Computed values

Q: What does r²SCAN on HSE06 geometries give for the magnesium-magnesium pair (Mg<sub>B</sub>–Mg<sub>B</sub>) in c-BN (charge 0, spin 1, about C2v symmetry, nucleus: N with 4 B at 1.53 to 1.58 Å, 4.83 Å from the atom with the most spin, mean of 2 alike) (remark: probably depends on the cell's size)?
A: The ¹⁴N nuclear quadrupole coupling constant is 0.34 MHz and the atomic spin population (Voronoi partitioning) is 0.052 electrons.

Task: estimate the r²SCAN on HSE06 geometries result for the zinc-vacancy pair (Zn<sub>Ga</sub>–V<sub>Ga</sub>) in GaN (charge -1, spin 3/2, about C1 symmetry, nucleus: N with 2 Ga at 1.90 Å and 1 Zn at 1.97 Å, with the most spin).
Answer: ¹⁴N nuclear quadrupole coupling constant 4.06 MHz and atomic spin population (Voronoi partitioning) 0.809 electrons

Q: What does r²SCAN on HSE06 geometries give for Mg on Al's site next to Ti on Al's site in wurtzite AlN in P63mc (charge -1, spin 1/2, about Cs symmetry, nucleus: N with 3 Al at 1.87 Å and 1 Ti at 2.09 Å, 2.09 Å from the atom with the most spin)?
A: The ¹⁴N nuclear quadrupole coupling constant is 0.27 MHz and the atomic spin population (Voronoi partitioning) is 0.032 electrons.